Q: What does HSE06 give for NaLi2Ba3Lu2YO9 (C2221)?
A: The calculated bandgap is 4.4 eV.